DFT results

Task: estimate the r2SCAN meta-GGA result for the (100) facet of La2Pd2In (#127) (top layer half a layer of In, then Pd).
Answer: work function 3.57 eV

Task: estimate the r2SCAN meta-GGA result for the (11-1) surface of Ti5NbO12 (C2/m) (ending in 3 O over Ti2Nb).
Answer: work function 4.90 eV